Simulation summary

DFT (PBEsol) run on KNaCdSnS4 in I-4, tetragonal, I-4 order with 33% unlike pairs finished: energy relative to the I-4 order with 100% unlike pairs = 107.8 meV/atom